Calculated properties

According to revTPSS, Cd3SiGe2N6 in C2/m (constrained to the Zn3SiGe2N6 lattice) (remark: doubtful) has a hole mass (harmonic mean over directions) of 0.579 m_e.

According to DFT-PBE, Zn2SeTe in P3m1 has an elastic constant C13 of 26.21 GPa, an elastic constant C33 of 95.83 GPa, an elastic constant C44 of 19.77 GPa, a Poisson's ratio (Hill average) of 0.290, a longitudinal speed of sound in a polycrystal of 3.878 km/s and a transverse speed of sound in a polycrystal of 2.109 km/s.

According to rSCAN, TaHfW2N4 in Pmm2 (Pmm2 order with 44% unlike pairs) has a density of states within about 0.4 eV of the Fermi level of 0.270 states/eV per atom.

At the DFT-PBE level, TiTa in R-3m (remark: doubtful: it includes the strain energy of another functional's geometry) shows an energy of formation of 0.16 eV per atom.

At the PBE+U level, Cu3NiO3 in R-3c shows a largest spin moment on one atom of 1.680 μB.

At the SevenNet-0+D3(BJ) (machine-learned potential) level, BiSb3Te6 in R3m (+0.5% biaxial strain in the (0001) plane) shows a volume of 32.0 Å³ per atom.

According to DFT-PBEsol, a sheet of ZrTiSe4 (+1% in-plane biaxial strain) (remark: doubtful: the k-mesh, or the interpolation on it, may be too coarse) has a work function of 5.31 eV.

At the PBEsol+SOC level, BST50 (BaSrTi2O6) in R3m (+1% equibiaxial strain in (0001)) shows a calculated band gap of 2.18 eV. When Ba0.5Sr0.5TiO3 (alloy, Pm-3m) is measured, the optical gap is 3.05 eV (film, spin-coated at 5500 rpm on Si, annealed at 850 C, Tauc plot from reflectance).

According to DFT-HSE06, Ge2GaSbTe5 in Cm has a calculated band gap of 0.39 eV.

At the PBE+D3 level, Li3Ga in Fm-3m shows a density of states within about 0.2 eV of the Fermi level of 0.376 states/eV per atom and a mean Fermi velocity of 8.436 10⁵ m/s.

At the DFT-PBE level, Sr2SnTiO6 in I4/m shows a calculated smallest direct gap of 2.620 eV.

According to DFT-PBE, titanium orthosilicate (TiSiO4) in Pmn21 has a density of 4.141 g/cm³, a mean distance to the nearest neighbour of 1.836 Å, a lattice constant a of 2.828 Å, a lattice constant b of 8.979 Å, a lattice constant c of 4.419 Å and a mean distance from the Ti site to its 6 nearest neighbours of 1.958 Å.